B2GP-PLYP-D3(BJ)//ωB97X-D3(BJ) predicts that e + IrHCl2 → Cl + IrHCl+ + 2e (dissociative ionization, gas phase) (remark: not checked against measurements) has a thermochemical threshold energy at 0 K of 12.81 eV.
HSE06 ΔSCF on r²SCAN+rVV10 geometries gives a surface Si atom (bonded to 3 O, and to C of the adsorbate; 1.4 Å below the adsorbate-free surface's top heavy atom) beside reacted HfCp2Me2 (split into C11H13Hf (on O) and CH3 (on Si)) on dried amorphous SiO2, with strained, exposed Si and 1.4 free OH per nm² (coverage 0.69 per nm²) (remark: its lab check passed, but had no case like this; one small patch, and a learned potential made the glass; the surface is metastable, as it has a lower form; other products may be lower) a core-level Si 2p3/2 binding energy (from the vacuum level of the adsorbate-free surface, calibrated to one measured line) of 108.48 eV and a core-level Si 2p3/2 binding-energy shift (relative to the substrate's own line) of -0.37 eV.
DFT (r2SCAN) gives TaN [P-6m2] (isostructural with WC, stretched biaxially to equal strains in the (0001) plane, thickness free to change) a mean in-plane true stress (at 0.8% biaxial strain) of 6.50 GPa, a mean in-plane true stress (at 2% biaxial strain) of 15.5 GPa, a mean in-plane true stress (at 4% biaxial strain) of 28.5 GPa, a mean in-plane true stress (at 6% biaxial strain) of 39.2 GPa, a mean in-plane true stress (at 8% biaxial strain) of 47.9 GPa and a mean in-plane true stress (at 10% biaxial strain) of 54.8 GPa.
CCSD(T)//ωB97X-D3(BJ) gives e + TiCl2(NH3) → Cl + TiCl(NH3)+ + 2e (dissociative ionization, gas phase) (remark: not checked against measurements) a thermochemical threshold energy at 0 K of 11.09 eV.
PBEsol ΔSCF on r²SCAN+rVV10 geometries predicts that a Cl atom (in CH3AlCl; bonded to Al) of reacted AlMe2Cl (split into CH3AlCl2 (with Cl from the slab, with no bond to the surface) and CH3 (on Si)) on Si(100)-(2×1):Cl with Cl–Si–Si–Cl dimers (θ = 0.85 nm⁻²) (remark: not checked against measurements; other products may be lower) has a core-level Cl 2p3/2 binding-energy shift (relative to Cl bonded to Al in gaseous AlMe2Cl) of -0.69 eV.
DD-RSH-CAM gives Ca_Ga in ZnInGaO4 [R3m] (remark: a lower state may be missing; this method missed its lab check on levels) an emission width at 300 K (electron capture at charge 0) of 0.68 eV.
RPBE//rev-vdW-DF2 predicts that the reaction CHCHCHCHC* → CHCCHCHC* + H* on Ni(111) (remark: not checked against measurements) has a reaction energy (each species adsorbed separately) of -0.29 eV.
r²SCAN+rVV10 gives chlorotrimethylsilane adsorbed on a-HfO2 slab with 6.7 surface OH per nm² (1.19 nm² supercell) (remark: not checked against measurements; one patch of a glass that a learned potential made) a molecular adsorption energy (negative if bound) of -0.86 eV.
r²SCAN with HSE06 band edges predicts that Sb_Ba in tetragonal BaTiO3 [P4mm] (under the most favourable growth conditions for the dopant, Δμ_Sb = 0 eV and Δμ_Ba = -4.52 eV relative to the elemental phases) (remark: the perfect host is probably unstable at 0 K; not converged with the cell's size; not checked against measurements) has a formation energy with Fermi level at valence band top (charge +2) of -2.78 eV.
optB86b-vdW predicts that 5L-WS2 (AbA BcB CaC AbA BcB) (stacking sequence read from the bottom up, capital letters denote anions) (remark: not checked against measurements) has a valence band maximum relative to the vacuum above of -5.419 eV and a conduction band minimum relative to the vacuum above of -4.348 eV.
TASK on r²SCAN geometries gives heavily phosphorus-doped Si3Ge (P-4m2, doping concentration 2.5 × 10²⁰ cm⁻³, 0.694% of the Si sublattice) (ordered alloy, periodic array of neutral dopants, site beside 4 Si, at the undoped r2SCAN lattice, site symmetry -42m, no spin-orbit coupling) (remark: the same calculation in HSE06 missed its lab check; another form is close in energy, and other methods may prefer it; the sampled k-points may miss some valleys) an optical effective mass (undoped host with as many electrons in jellium) of 0.446 m_e and a unscreened plasma energy (undoped host with as many electrons in jellium) of 0.881 eV.
DFT (r2SCAN) predicts that an O vacancy with added N near the interface of amorphous Al2O3 on amorphous InGaZn4O7 (2.2 Å into the amorphous InGaZn4O7 from interface 1) (remark: one site in one model; shallow levels aren't counted; includes a wider rearrangement of the stack) has a stable charge with the Fermi level at the VBM of amorphous InGaZn4O7 of 3 e and a stable charge with the Fermi level at the CBM of amorphous InGaZn4O7 of -1 e.